DFT results

a shorted capacitor of wurtzite AlN (0001) between O-ended IrO2(101) electrodes, 8 cation planes thick, rutile IrO2 strained to fit the film, single domain; TASK on r²SCAN+rVV10 geometries (remark: the same calculation in r2SCAN+rVV10 missed its lab check; an electrode reconstructed; an interface reacted; includes any change in the interface's bonding); Φ_n(P away from electrode) − Φ_n(P toward electrode): 0.42 eV